Q: What does r2SCAN ΔSCF on r2SCAN+rVV10 geometries give for a C atom (bonded to 3 H and N; one of 8 alike) of intact adsorbed Ti(NMe2)4 on bare (111)-oriented copper surface (surface coverage 0.67 nm⁻²) (remark: not checked against measurements)?
A: The core-level C 1s binding-energy shift (relative to C bonded to 3 H and N in gaseous Ti(NMe2)4, a mean over 8 such atoms, after adding the adsorbate-free surface's work function) is -0.28 eV, the initial-state part of the C 1s shift (relative to C bonded to 3 H and N in gaseous Ti(NMe2)4, a mean over 8 such atoms, after adding the adsorbate-free surface's work function) is 1.65 eV and the final-state (screening) part of the C 1s shift (relative to C bonded to 3 H and N in gaseous Ti(NMe2)4, a mean over 8 such atoms, after adding the adsorbate-free surface's work function) is -1.93 eV.

Q: What does HISS give for Pt in an interstitial position (Pt_i) in α-Al2O3 in R-3c, no. 167 (spin magnetic moments of 0 and 1 μB in charge states 0 and -1, respectively, metastable in charge state 0) (remark: one charge is never the lowest (negative U); such values missed their lab check)?
A: The vertical photoionisation energy for electron release from charge state -1 is 3.73 eV and the E_em for hole capture at q = -1 (vertical, if radiative) is 5.71 eV.

Q: What does LAK on r2SCAN geometries give for an O atom (bonded to 1 In and 2 Ga; 3.87 Å from the defect) at interstitial H (charge +1; as a hydroxyl; nearest metals Ga at 2.5 Å, Ga at 2.6 Å, Ga at 2.8 Å, Ga at 2.9 Å and In at 3.1 Å) in amorphous In-Ga oxide (In:Ga = 1:2) (remark: such values missed their lab check; a learned potential made the glass; includes a lasting rearrangement of the glass)?
A: The ¹⁷O quadrupolar coupling constant C_Q is 3.67 MHz.

Q: What does RPBE//r2SCAN+rVV10 give for the reaction Ge-O-H* + LaCp3 → Ge-O-La(C5H5)2* + CpH (next cycle's ligand exchange; following O-H* + GeCl4 → O-GeCl3* + HCl and then O-GeCl3* + H2O → O-GeCl2(OH)* + HCl and then O-GeCl2(OH)* + H2O → O-GeCl(OH)2* + HCl and then O-GeCl(OH)2* + H2O → O-Ge(OH)3* + HCl; the grafted Ge is bonded to one O of the surface) on α-cristobalite SiO2(101) with 4.9 single silanols per nm² (1.63 nm² cell) (remark: r2SCAN+rVV10 missed its lab check on barriers)?
A: The E_act (adsorbed reactants → TS) is 0.56 eV, the transition-state energy relative to the separated reactants is 0.65 eV, the E(TS) − E(adsorbed products) is 0.52 eV and the overall energy barrier including desorption (largest rise from any state to a subsequent one) is 0.65 eV.

Task: estimate the RPBE//rev-vdW-DF2 result for the dissociation of adsorbed HCHO into adsorbed CH2 and O on Ir(111) with 1.9 preadsorbed Cp ligands per nm² (A = 1.61 nm²) (remark: an adsorbed state may be short-lived; the layer has a lower arrangement that the search missed).
Answer: activation energy of the reverse reaction from the separately adsorbed products 1.02 eV

Task: estimate the G0W0@ωB97X-D3(BJ)//ωB97X-D3(BJ) result for gaseous SiMeI3 (name: triiodo(methyl)silane).
Answer: ionization energy of occupied level 1, counted from the highest, degenerate levels grouped 9.5 eV, ionization energy of occupied level 2, counted from the highest, degenerate levels grouped 9.8 eV, ionization energy of occupied level 3, counted from the highest, degenerate levels grouped 10.2 eV, ionization energy of occupied level 4, counted from the highest, degenerate levels grouped 10.4 eV, ionization energy of occupied level 5, counted from the highest, degenerate levels grouped 12.1 eV and ionization energy of occupied level 6, counted from the highest, degenerate levels grouped 12.6 eV

Q: What does PBEsol ΔSCF on r2SCAN geometries give for Tc on Ga's site in zinc-blende GaAs in F-43m (charge 0, atom: As with 1 Tc at 2.39 Å and 3 Ga at 2.47 Å, 2.4 Å from the defect) (remark: such values missed their lab check; one k-point can split like atoms by about 0.3 eV)?
A: The As 3d XPS chemical shift relative to the defect-free host is -0.13 eV.

Task: estimate the r2SCAN ΔSCF on r2SCAN+rVV10 geometries result for an O atom (bonded to H and S) of intact adsorbed MeSO3H on bare (0001)-oriented cobalt surface (surface coverage 1.19 nm⁻²) (remark: not checked against measurements; at best metastable, as a reacted form is lower).
Answer: core-level O 1s binding-energy shift (relative to O bonded to H and S in gaseous MeSO3H, after adding the adsorbate-free surface's work function) -2.18 eV, initial-state part of the O 1s shift (relative to O bonded to H and S in gaseous MeSO3H, after adding the adsorbate-free surface's work function) 0.49 eV and final-state (screening) part of the O 1s shift (relative to O bonded to H and S in gaseous MeSO3H, after adding the adsorbate-free surface's work function) -2.67 eV